First-principles data

Calculations on Si nitride Si-N bond cleavage by OH⁻ (Si(NH2)3-NHSiH3 cluster, aqueous phase) (3 additional explicit H₂O, etchant at 1 mol L⁻¹, associative reaction path) with B3LYP-D4/C-PCM (remark: this method missed its lab check; ωB97M-V's Si-N barriers are far below those from measured etch rates) yield a free energy rise between the two structures that determine the ωB97M-V barrier (25 °C) of 80.0 kJ mol⁻¹.
Calculations on one impact of a neutral 25 eV Ar atom on Cl-Si(100)(2×1) with one Si-Cl bond on each dimer atom (incident along the normal, aimed at a point 0.1 Å from the middle of the widest gap between the top atoms, on a line that passes 1.90 Å from Si 1.2 Å below the top and 0.15 Å from Si 2.5 Å below the top, slab at 0 K) with r²SCAN molecular dynamics (remark: one trajectory, not a mean) yield a r_min(projectile–Cl) over the trajectory of 2.63 Å, a r_min(projectile–Si) over the trajectory of 1.61 Å, a largest recoil energy imparted to any one silicon atom of the target of 11.78 eV and a largest recoil energy imparted to any one chlorine atom of the target of 0.15 eV.
With r²SCAN+rVV10, we obtain for one NO molecule in amorphous hydrogenated silicon nitride (SiN:H) with 20 atomic percent hydrogen (simulation cell Si44N62H26) (guest at the saddle point, in the migration bottleneck of one glass model, centred 1.28 Å from the nearest atom before gas insertion, tightest contact O to H 2.04 Å) (remark: the glass is a bond-switching model; the search can miss sites where the gas takes an electron or reacts; for the intact gas, which may also react with the glass; the gas reacts beyond the saddle) a highest harmonic frequency of the guest (host atoms fixed) of 1690 cm^-1, a 2nd highest guest harmonic frequency in the frozen-host approximation of 410 cm^-1, an ω_harm of the guest (3rd highest mode, fixed host) of 330 cm^-1, a harmonic vibrational frequency of the guest's 4th highest mode with the glass atoms frozen of 290 cm^-1 and a harmonic vibrational frequency of the guest's 5th highest mode with the glass atoms frozen of 230 cm^-1.
Calculations on hexagonal gallium mononitride (GaN) (space group P6_3mc) (wurtzite, (0001)[1-100] shear at a fixed hydrostatic pressure of 4 GPa, other stress components relaxed, stress and strain relative to the hydrostatic state) with HSE06 on r²SCAN geometries (remark: not checked against measurements) yield a τ_ideal (est. at r2SCAN γ_peak) of 21.7 GPa.
With r²SCAN on r²SCAN+rVV10 geometries, we obtain for a freestanding Hf0.5Zr0.5O2 membrane with (010) faces and 6 cation layers, derived from the antipolar orthorhombic Pbca polymorph (indexed using lattice parameters 10.0, 5.2 and 5.1 Å, alternating planes of hafnium and zirconium, uptake of 5 H2O per 51 Å² cell on each face) (remark: the same calculation in r2SCAN+rVV10 missed its lab check) a surface energy per unit area (mean of both faces, relative to the crystal and free H2O at 0 K) of -0.29 J/m^2 and an adsorption energy per H2O relative to the bare film (negative if favorable) of -1.338 eV.
Calculations on an adlayer of MoCp on Si-terminated hexagonal MoSi2(10-11) (1.07 nm² cell) with RPBE//rev-vdW-DF2 (remark: not checked against measurements; the surface itself rearranges; at best metastable in rev-vdW-DF2) yield an E_form per adsorbate (mean, 3.7 nm⁻², reference states Mo(s), CH4(g), H2(g)) of 6.29 eV.
Calculations on B on C's site next to interstitial H in 4H-SiC (space group P63mc) (4H polytype, charge -1, spin 1/2, on the quasi-cubic site of C, about Cs symmetry, nucleus: B with 1 H at 1.31 Å and 4 Si at 1.93 to 1.99 Å, part of the defect, 1.31 Å from the atom with the most spin) with HSE06 (remark: this charge is never the stable one; rough, as it's sensitive to the k-mesh; in a test radical the isotropic part was over 25% off the all-electron value) yield an isotropic ¹¹B hyperfine coupling constant of 21.7 MHz and a b(¹¹B) (A∥ = a + 2b) of 2.96 MHz.
With HSE06-D3(BJ)//r²SCAN+rVV10, we obtain for the reaction O-H* + Mo(NtBu)2(NMe2)2 → O-Mo(NtBu)2(NMe2)* + HNMe2 (Mo(NtBu)2(NMe2)2 = bis(tert-butylimido)bis(dimethylamido)molybdenum) at a full inhibitor layer of acetylacetone (enol) (bound by Hacac + OH* → C5H7O2* + H2O; 3.6 per nm²) on amorphous Al2O3 with 7.2 OH/nm² (supercell area of 1.11 nm²) (remark: not checked against measurements; a surface atom is drawn up, over an unknown barrier; an unconfirmed saddle; one patch of a glass that a learned potential made; the slab has a lower form) a transition-state level, with the zero of energy at the separated reactants of 1.06 eV and an ETS(inhibited) − ETS(uninhibited), each at its best site of 2.27 eV.
With r²SCAN+rVV10, we obtain for the AcBbA BcCaB → AcBbA CaAbC sliding pathway of bilayer α-In2Se3 with its four-coordinate sides face to face (biaxially strained by +1%, stacking written from the bottom layer up, anion sites capitalized) (remark: not checked against measurements; a layer's own planes slip at some shifts, so it may keep its form only by symmetry; a change to the β form may be easier than sliding) an interlayer sliding barrier of 21.46 meV per unit cell and an interlayer slip barrier per unit interface area of 1.497 meV Å⁻².
Calculations on the reaction RuO4 → RuO4* (in which the surface's Si-N bond parts) at a full inhibitor layer of butyltrihydroxysilane (bound by Si(nBu)(OH)3 + NH2* → SiC4H11O3* + NH3; 3.4 per nm²), less one molecule per cell, on amorphous Si3N4 with 4.3 NH2 and 4.3 NH per nm² (1.16 nm² cell, gas at 10 Pa) with transition-state theory on HSE06-D3(BJ)//r²SCAN+rVV10 (remark: not checked against measurements; a structure isn't fully relaxed; from a constrained structure, not a true saddle; its edge-sharing tetrahedra may be unusually reactive; one patch of a glass that a learned potential made; other bonds change too; the reference layer relaxed to a lower form; the slab has a lower form; with estimated vibrations) yield a base-10 logarithm of the unimolecular rate constant from the adsorbed state in s⁻¹ at 250 °C of -19.7.
Calculations on an O atom (bonded to 3 In at 2.07 to 2.20 Å) in a-InGaZnO (In:Ga:Zn = 2:1:1) (quenched structure 5, no defects) with r²SCAN with semicore states (remark: such values missed their lab check; a learned potential made the glass) yield a ¹⁷O quadrupole coupling C_Q (eQV_zz/h) of 4.12 MHz.
With rev-vdW-DF2, we obtain for an ordered monolayer of the phosphonic acid C4H11O3P (R-PO(OH)2 → RPO3H* + ½ H2, R = butyl) on bare Ta(110) substrate (remark: this kind of calculation missed its lab check; at one density or more, a proton has passed between the heads, so the equation gives their average form) an optimal packing density among 3.72, 4.35 and 5.21 (lowest energy per molecule) of 4.35 molecules/nm².
Calculations on the surface step CCHCH(O)CHCHC* + O* → CCHCHC(O)CHC* + OH* on the (10-15) face of ruthenium with harmonic transition-state theory on optB88-vdW//rev-vdW-DF2 (remark: the same calculation in rev-vdW-DF2 missed its lab check on barriers; a much lower path may exist) yield a log10(kf/s⁻¹) at 200 °C, per site at unit coverages of -8.2, a log10(kf/s⁻¹) at 300 °C, per site at unit coverages of -4.4, a log10(kf/s⁻¹) at 400 °C, per site at unit coverages of -1.7 and a base-10 logarithm of the per-site reverse rate constant in s⁻¹ at 300 °C and unit coverages of -7.9.
With r2SCAN, we obtain for cubic scandium trialuminide (Al3Sc) (space group Pm-3m) (L12-ordered, fully relaxed [111] tensile test) a lateral strain in the [1-10] direction at 1% elongation of -0.1 %, a lateral strain in the [1-10] direction at 2.5% elongation of -0.4 %, a lateral strain in the [1-10] direction at 5% elongation of -0.7 %, a lateral strain in the [1-10] direction at 7.5% elongation of -0.9 %, a lateral strain in the [1-10] direction at 10% elongation of -1.1 % and a lateral strain in the [1-10] direction at 12.5% elongation of -1.2 %.
Calculations on one CO molecule in Si22C22O33H66 supercell representing low-k OSG (SiCOH) with one terminal methyl per Si (diffusion bottleneck in a single cell, its center 1.5 Å from the closest atom of the guest-free glass, closest contact d(O–H) = 2.38 Å) with r²SCAN on r²SCAN+rVV10 geometries (remark: not checked against measurements; the glass is a bond-switching model) yield a permeation activation energy EP (maximum along the most favorable pathway through the glass, measured from the free gas) of 0.65 eV and an Ea for diffusion (highest transition state on the easiest route through the glass vs. the most stable site) of 0.64 eV.
With harmonic transition-state theory on rev-vdW-DF2, we obtain for dissociation of adsorbed SiF4 into adsorbed SiF3 and an adsorbed F atom on Si-terminated MnP-type RhSi(011) (axes b < a < c) (remark: this method missed its lab check on barriers) a log10 of the forward rate constant in s⁻¹ at 200 °C of 4.7, a log10 of the forward rate constant in s⁻¹ at 300 °C of 6.0, a log10 of the forward rate constant in s⁻¹ at 400 °C of 6.9, a base-10 logarithm of the per-site reverse rate constant in s⁻¹ at 300 °C and unit coverages of -2.5 and a log10 of the reactive sticking probability at 300 °C of -7.1.
Calculations on an intermediate of the gas-phase ligand exchange Cu(Me-amd) + Al(CH3)3 → Cu(CH3) + Al(Me-amd)(CH3)2 (singlet, with both the old and the new bonds; Me-amd: N,N'-dimethylacetamidinate) with ωB97X-D3(BJ) yield a r_Al–N (bond formed during the reaction) of 1.96 Å and a Mayer bond order of the Al–N bond formed in the reaction of 0.63.
With B2GP-PLYP-D3(BJ)//ωB97X-D3(BJ), we obtain for the gas-phase dissociation In(EtCp)Me2 → In(EtCp)Me + CH3 (remark: not checked against measurements) a D_0 of 2.45 eV.
With transition-state theory on optB88-vdW//r²SCAN+rVV10 (no better than guessing on published processes), we obtain for the initial uptake of tricarbonyl(trimethylenemethane)ruthenium after the inhibitor butanethiol (100 Pa; a layer with a one-molecule gap in each cell wherever it stays) on clean TiN(100) versus amorphous SiO2 with a surface OH density of 4.1 per nm² (precursor pressure of 10 Pa) (remark: r2SCAN+rVV10 missed its lab check on sticking probabilities; first steps on ideal surfaces, not a film's selectivity; one patch of a glass that a learned potential made; the reference surface relaxed to a lower form; the slab has a lower form; this approach missed its lab check on selectivity; uptake on TiN(100) is rough) a log10 of the uptake rate on TiN(100) over that on SiO2 at 150 °C of -27.5.
With HISS, we obtain for a defect pair of an O-site vacancy and Hf at the In position in monoclinic indium gallium zinc oxide (InGaZnO4) (space group P2/m) (cation-ordered model, In site with 6 nearest-neighbour O averaging 2.19 Å, O site with 1 Ga and 3 In nearest neighbours averaging 2.15 Å, net spin moment 1 μB for charge +2 and 0 μB for charge +1, metastable structure for charge +1) (remark: one charge is never the lowest (negative U); the pair isn't bound at some charges) a mass-weighted lattice relaxation ΔQ between the +2 and +1 charge states of 4.48 amu^½ Å and a largest shift in atomic position between the relaxed +2 and +1 charge states of 0.26 Å.
Calculations on the reaction CHCHCHCCHCO* + O* → CCHCHCCHCO* + OH* on Ir(111) with harmonic transition-state theory on optB88-vdW//rev-vdW-DF2 (remark: the same calculation in rev-vdW-DF2 missed its lab check on barriers) yield a log10(kf/s⁻¹) at 200 °C, per site at unit coverages of -3.2, a log10(kf/s⁻¹) at 300 °C, per site at unit coverages of -0.2, a log10(kf/s⁻¹) at 400 °C, per site at unit coverages of 2.0 and a base-10 logarithm of the per-site reverse rate constant in s⁻¹ at 300 °C and unit coverages of 1.4.
Calculations on the gas-phase dissociation Ge(allyl)Cl3 → Ge(allyl)Cl2 + Cl with B2GP-PLYP-D3(BJ)//ωB97X-D3(BJ) (remark: not checked against measurements) yield a D_0 of 3.95 eV.
With r²SCAN with a full core hole, we obtain for an O atom (neighbours Ga at 1.82 Å (which has 4 O), Zn at 1.94 Å (4 O), In at 2.10 Å (5 O)) in a-InGaZnO (In:Ga:Zn = 1:1:2) (quenched sample no. 2, free of defects, convolved with a 1 eV broadening function, energies calibrated on the observed peak of ZnO) (remark: not checked against measurements; a learned potential made the glass) an oxygen K-edge photoabsorption cross section at peak 1 of 2 of 1.00 Mb and an oxygen K-edge photoabsorption cross section at peak 2 of 2 of 0.54 Mb.
Calculations on SiH adsorbed on Co/Si-terminated CoSi(100) precovered with 12.8 Si per nm² (1.17 nm² cell) with r²SCAN+rVV10//rev-vdW-DF2 (remark: the same calculation in rev-vdW-DF2 missed its lab check on clean surfaces; the surface itself rearranges; the layer rearranges into a higher form than its reference, and a lower one may exist; the slab's lower magnetic state isn't used) yield a formation energy w.r.t. SiH4(g) + H2(g) of 0.30 eV and a change in adsorption energy relative to the clean surface (positive = weaker binding) of 0.80 eV.
Calculations on one impact of a neutral 15 eV He atom on clean (100) surface of tungsten (incident along the normal, on a line that passes 1.18 Å from W at the top and 1.37 Å from W 1.5 Å below the top, slab at 0 K, at the moment of the greatest force on the projectile) with r²SCAN molecular dynamics (remark: one trajectory, not a mean) yield an instantaneous force on the projectile of 23.2 eV/Å, a projectile distance to the closest tungsten atom of 1.26 Å, a depth z of the projectile (z = 0 at the topmost host atom, z > 0 below) of 1.90 Å and a projectile KE of 3.36 eV.
With optB88-vdW//rev-vdW-DF2, we obtain for the reaction SiH2I* → SiH2* + I* on Si-terminated IrSi(011) (axes b < a < c) (remark: not checked against measurements) a ΔEr (each adsorbed species calculated separately) of -0.25 eV.
Calculations on an ordered monolayer of the amine C12H27N (R-NH2 → RNH2*, R = dodecyl) on adsorbate-free anatase TiO2(101) (3.45 molecules/nm², 2 per cell) with rev-vdW-DF2 yield a no. of gauche bonds in tails of 0 per cell, a mean molecule–substrate bond count of 1 per molecule and a mean molecule–substrate nitrogen–titanium bond distance of 2.30 Å.
Calculations on one impact of a neutral 25 eV Ar atom on clean (110) surface of molybdenum (incident along the normal, on a line that passes 0.87 Å from Mo at the top and 0.84 Å from Mo 2.1 Å below the top, slab at 0 K, at the moment of the greatest force on the projectile) with r2SCAN (remark: not checked against measurements; one trajectory, not a mean) yield a potential energy relative to the slab at rest and the projectile at infinity of 14.70 eV.
With r2SCAN, we obtain for cubic nickel monoaluminide (NiAl) (space group Pm-3m) (relaxed [100] tensile loading at a fixed hydrostatic pressure of 4 GPa, with the pressurized crystal as the stress and strain reference) a bond length d of the most stretched Ni–Ni pair at a tensile strain of 0% of 2.840 Å, a bond length d of the most stretched Ni–Ni pair at a tensile strain of 1% of 2.869 Å, a bond length d of the most stretched Ni–Ni pair at a tensile strain of 2.5% of 2.911 Å, a bond length d of the most stretched Ni–Ni pair at a tensile strain of 5% of 2.982 Å, a bond length d of the most stretched Ni–Ni pair at a tensile strain of 7.5% of 3.053 Å and a bond length d of the most stretched Ni–Ni pair at a tensile strain of 10% of 3.124 Å.
Calculations on α-PbO2-structured TiO2 with 4 Zr replacing Ti for every 8 formula units (one special quasirandom structure, stress-free, space group P1) with r²SCAN+rVV10 (remark: not checked against measurements; the α-PbO2-type cell is partly reconstructed; the α-PbO2-type cell's phonons weren't tested) yield a smallest lattice constant of 4.813 Å, a median of the lattice constants a, b and c of 5.025 Å, a largest of the lattice constants a, b and c of 5.425 Å, a V/Z of 32.75 Å³ and a maximum atomic offset with respect to the ideal structure of 0.55 Å.
With r²SCAN-D4/SMD//B3LYP-D4 with no outer waters, we obtain for the aqueous conversion of [Cu(NO3)(H2O)5]⁺ (octahedral, doublet, ligand bound by 1 O) to [Cu(NO3)(H2O)4]⁺ (square pyramidal, doublet, ligand bound by 1 O) (balanced by liquid water; ligand, in any protonation state: nitrate) (remark: not checked against measurements) a ΔG° at 25 °C of 3.3 kJ mol⁻¹.
Calculations on the reaction [CH3O]* + Ru(dmbd)(CO)3 → [CH3O]Ru(dmbd)(CO)2* + CO (Ru(dmbd)(CO)3 = tricarbonyl(2,3-dimethylbutadiene)ruthenium) at a full inhibitor layer of trimethoxy(propyl)silane (bound by Si(nPr)(OMe)3 → SiC5H13O2* + CH3O*; 1.7 per nm²), less one molecule per cell, on bare TiN(100) (1.78 nm² cell) with rev-vdW-DF2//r²SCAN+rVV10 (remark: not checked against measurements; a spectator ligand has slipped on or left its metal; its electronic state is in doubt) yield a net reaction energy with reactants and products at infinite separation of 1.23 eV.